First-principles data

Q: What does WC give for HfRhP (Pnma) (+3% biaxial strain in the (001) plane) (remark: doubtful)?
A: The density of states within about 0.4 eV of the Fermi level is 0.252 states/eV per atom.

Q: What does DFT (PBEsol) give for AlGaIn4N3As3 (Cm, No. 8) (under 5 GPa pressure)?
A: The density of states within about 0.4 eV of the Fermi level is 0.184 states/eV per atom.

Q: What does DFT (r2SCAN) give for Ca4Ag4Bi3Sb (I4mm)?
A: The density of states within about 0.4 eV of the Fermi level is 0.074 states/eV per atom, the shear modulus (Hill average) is 22.75 GPa, the Young's modulus (Hill average) is 58.86 GPa, the elastic constant C11 is 70.09 GPa, the elastic constant C12 is 33.22 GPa and the elastic constant C13 is 36.50 GPa.

Task: estimate the AM05 result for Al3IrTa2 (P63/mmc, No. 194) (under 8 GPa pressure).
Answer: density of states within about 0.4 eV of the Fermi level 0.505 states/eV per atom

Task: estimate the MS-B86bl result for Ni3Ir8 (C2/m, No. 12) (+1.5% [001] uniaxial strain).
Answer: density of states within about 0.4 eV of the Fermi level 1.175 states/eV per atom

Task: estimate the DFT (PBEsol) result for Pt5Pd3Fe (Imm2, No. 44) (in the ferromagnetic phase).
Answer: density of states within about 0.4 eV of the Fermi level 1.028 states/eV per atom, spin polarisation near the Fermi level -5.50 % and largest spin moment on one atom 3.311 μB

Task: estimate the DFT (PBEsol) result for MoTi3Si4C8 (R3m, No. 160) (under 1.5 GPa pressure).
Answer: density of states within about 0.4 eV of the Fermi level 0.233 states/eV per atom

Q: What does LAK give for V2ScB6 (P63/mmc, No. 194)?
A: The density of states within about 0.4 eV of the Fermi level is 0.289 states/eV per atom.

Q: What does DFT (r2SCAN) give for Pd8Se7S (P1, No. 1) (under 3 GPa pressure) (remark: doubtful: the average over energy may be far from the value at the Fermi level itself, and can even change the other way)?
A: The density of states within about 0.4 eV of the Fermi level is 0.318 states/eV per atom.

Q: What does DFT (PBEsol) give for Yb3NaK2S6 (C2/m, No. 12) (remark: doubtful: a missing or small moment may come from starting with too little spin, or none)?
A: The density of states within about 0.4 eV of the Fermi level is 3.126 states/eV per atom.

Task: estimate the HSE06+D3(BJ) result for C6H12AgN2O8 (P-1, No. 2).
Answer: density of states within about 0.4 eV of the Fermi level 0.097 states/eV per atom

Task: estimate the TPSS result for Sn6Cu5Au (P-3m1, No. 164).
Answer: density of states within about 0.4 eV of the Fermi level 0.331 states/eV per atom

Q: What does DFT (r2SCAN) give for IrRu3 (P3m1, No. 156) (-2.4% isotropic strain within the (0001) plane)?
A: The density of states within about 0.4 eV of the Fermi level is 0.789 states/eV per atom, the energy relative to the unstrained cell is 39.93 meV/atom and the mean in-plane stress, positive in tension is -20.51 GPa.

Task: estimate the DFT (r2SCAN) result for RhCaAs (P213, No. 198) (under 4 GPa pressure).
Answer: density of states within about 0.4 eV of the Fermi level 0.305 states/eV per atom

Task: estimate the DFT (PBEsol) result for RuPN (Pmn21, No. 31) (Pm site ordering).
Answer: density of states within about 0.4 eV of the Fermi level 0.160 states/eV per atom and energy relative to the Pmn21 order 2.234 meV/atom

Task: estimate the DFT (PBEsol) result for SrMoW5S8 (P1) (at 15 GPa).
Answer: density of states within about 0.4 eV of the Fermi level 0.397 states/eV per atom